DFT results

rocksalt RbH by GGA-PBEsol (remark: without LO-TO splitting) -> highest zone-center phonon frequency 432 cm-1